According to HSE03, a (010) slab of MgNiIn (Pnma) (8.6 Å film) has a D(E) averaged from about 0.2 eV below to about 0.2 eV above E_F of 0.434 states/eV per atom.
At the PET-MAD-S 1.6 (machine-learned potential) level, CsKLiSb (P21/m) shows a V/N of 38.8 Å³/atom.
At the r2SCAN level, the neutral Vac_Na defect in CsNa2Bi (R-3m) (32-atom cell, from the pure elements) shows a formation enthalpy of 1.20 eV.
At the PBEsol level, a (100) slab of Co2Pt2Ni3 (C2/m) (4.0 Å film) shows a mean NN distance of 2.414 Å, a film thickness (nucleus to nucleus) of 2.942 Å and a shortest interatomic distance d_min of 2.379 Å.
According to LDA, the neutral Pd_Ta defect in Ta2VPd9 (P4/mmm) (24-atom cell, from the pure elements) (remark: not the ground state; doubtful: it includes the strain energy of another functional's geometry) has a formation enthalpy of 0.19 eV.
According to SevenNet-0 (machine-learned potential), Fe3RuAl12 (Amm2) has an E_f of -0.39 eV/atom.
According to r2SCAN, the neutral Vac_Sr defect (8-fold site) in Sr3Cr2O8 (C2) (26-atom cell) has a net magnetic moment of the simulation cell (spin only) of 2 μB and a largest atomic spin magnetic moment of 0.799 μB.
At the r2SCAN+D4 level, a (010) slab of Na2TlAs (P21/m) (11.3 Å film) shows an E_vac − E_CBM of 2.78 eV.